Calculated properties

According to DFT-PBEsol, a (11$\bar{2}$0) slab of InGaAs$_{2}$ [P3m1] (4.2-Å-thick slab) has an ionization potential of 5.47 eV.
At the MS2 level, a (0001) slab of hexagonal close-packed Ti (18.3-Å-thick slab) (remark: doubtful: it includes the strain energy of another functional's geometry) shows a surface energy of 2.28 J/m². Measurements on Ti (P63/mmc) find a mean surface energy of 1.7 J/m².
According to DFT-PBE, a (110) slab of Ni$_{2}$Cu$_{3}$ [I4/mmm] (5.3-Å-thick slab) has a density of states within about 0.2 eV of the Fermi level of 1.109 states/eV per atom, a spin polarisation near the Fermi level of -63.40 % and a largest spin moment on one atom of 0.424 μB.
At the DFT-PBEsol level, a slab model of the (100) surface of NbMo (≈8 Å thick, Mo → W substitution at the outermost Mo sites) (remark: doubtful) shows a density of states within about 0.2 eV of the Fermi level of 1.123 states/eV per atom.
According to DFT-PBE, a neutral Hf self-interstitial (Hf$_{\mathrm{i}}$) in Hf$_{4}$C$_{3}$N [Pm$\bar{3}$m] (simulation box of 32 atoms) has a density of states within about 0.4 eV of the Fermi level of 0.247 states/eV per atom.
At the r2SCAN+SOC level, a (110) slab of RuPdZnPb [P4mm] (11.4-Å-thick slab) (remark: doubtful: it includes the strain energy of another functional's geometry) shows a surface energy of 0.85 J/m².
At the DFT-PBE level, CuNbO$_{3}$ [R$\bar{3}$c] (remark: doubtful: it includes the strain energy of another functional's geometry) shows a formation energy of -1.86 eV per atom.
According to DFT-PBEsol, a (100) slab of SnPb$_{3}$Se$_{2}$Te$_{2}$ [C2/m] (14.4-Å-thick slab) has a surface energy of 0.38 J/m².
According to DFT-r2SCAN, the (11-20) surface of InGaTe2 [R-3m] (4.3 Å film) has a surface energy of 0.15 J/m².
According to DFT-HSE06, a (11$\bar{2}$0) slab of NaBiSeTe [R3m] (8.7-Å-thick slab) has an electron affinity of 3.37 eV.
According to DFT (LDA), Au replacing Cu (Au$_{\mathrm{Cu}}$) (next to 6 Al and 4 Co) in CoCuAl$_{2}$ [Cmmm] (1 out of 9) has a substitution energy of 0.12 eV.
According to DFT-PBEsol, Zn$_{4}$S$_{3}$Te [P3m1] has a lowest optical phonon at the zone centre (negative if imaginary) of 42.89 cm⁻¹.
According to DFT (LDA), CsKSiF6 [F-43m] has a volume of 15.8 Å³ per atom.
According to HSE06@PBE, a (0001) slab of β-Ge$_{3}$N$_{4}$ (6.2-Å-thick slab) has an ionization potential of 7.04 eV.
According to TPSS, Ba$_{2}$SrTi$_{3}$O$_{9}$ [P$\bar{3}$m1] (remark: doubtful: it includes the strain energy of another functional's geometry) has an energy of mixing from BaTiO3 and SrTiO3 in the Pm-3m structure of 4.580 meV/atom.
According to DFT-PBEsol, a (11$\bar{2}$0) slab of WN [P6$_{3}$mc] (8.7-Å-thick slab) has a mean distance to the nearest neighbour of 1.987 Å, a distance between the film's outermost nuclei of 7.492 Å and a shortest distance between two atoms of 1.935 Å.